Computed values

free-standing wurtzite (P6_3mc) ZnO(10-10) slab with 6 cation layers, unpassivated slab, 2×1 in-plane supercell, 1 Mg in place of Zn per 34 Å², dopants in the outermost cation plane by LDA on r2SCAN+rVV10 geometries (remark: not checked against measurements) => solution energy (taking up rock-salt MgO and giving off wurtzite ZnO) 0.258 eV per Mg, change in the vacuum level difference across the slab relative to the undoped slab (surface closer to the dopants minus surface farther away) 0.00 eV